## Al$_{0.5}$In$_{0.5}$P/GaAs interface (substrate: In$_{0.0625}$Ga$_{0.9375}$As(001))
HSE06+SOC results
conduction-band offset (GaAs minus Al0.5In0.5P): -0.256 eV
lab value: the interface of GaAs with In0.5Al0.5P: conduction band offset = 0.31 eV (In0.5Al0.5P's edge is the higher)

## Ge/Zn0.5Mg0.5S0.625Te0.375 on Ge(110)
HSE06+SOC results
remark: this method failed a lab check: barrier for electrons
conduction-band offset (Zn$_{0.5}$Mg$_{0.5}$S$_{0.625}$Te$_{0.375}$ minus Ge): 0.301 eV

## In$_{0.4375}$Al$_{0.4375}$Ga$_{0.125}$As/AlSb$_{0.5}$P$_{0.5}$ interface (substrate: InP(001))
HSE06+SOC results
remark: the electron barrier from the first layer into the second and hole barrier from the first layer into the second missed their lab checks
conduction-band offset (AlSb0.5P0.5 minus In0.4375Al0.4375Ga0.125As): 0.268 eV

## GaAs/Al0.0625Ga0.9375P0.6875Sb0.3125 on GaAs(001)
HSE06+SOC results
remark: the electron barrier from the first layer into the second and hole barrier from the first layer into the second missed their lab checks
conduction-band offset (Al$_{0.0625}$Ga$_{0.9375}$P$_{0.6875}$Sb$_{0.3125}$ minus GaAs): 0.372 eV

## In0.25Al0.4375Ga0.3125N/GaN on GaN(0001)
HSE06+SOC results
conduction-band offset (GaN minus In$_{0.25}$Al$_{0.4375}$Ga$_{0.3125}$N): 0.264 eV
calculated band gap of In$_{0.25}$Al$_{0.4375}$Ga$_{0.3125}$N: 3.058 eV

## In$_{0.125}$Al$_{0.375}$Ga$_{0.5}$N/GaN interface (substrate: GaN(10$\bar{1}$0))
HSE06+SOC results
remark: the electron barrier from the first layer into the second missed its lab check
conduction-band offset (GaN minus In$_{0.125}$Al$_{0.375}$Ga$_{0.5}$N): -0.019 eV

## InSb$_{0.3125}$P$_{0.6875}$/CdSe interface (substrate: GaSb(110))
HSE06+SOC results
remark: this method failed a lab check: barrier for electrons
conduction-band offset (CdSe minus InSb0.3125P0.6875): -0.116 eV

## Zn0.0625Mg0.9375S/In0.4375Al0.5625P on Ge(110)
HSE06+SOC results
remark: this method failed a lab check: barrier for electrons
conduction-band offset (In$_{0.4375}$Al$_{0.5625}$P minus Zn$_{0.0625}$Mg$_{0.9375}$S): -0.271 eV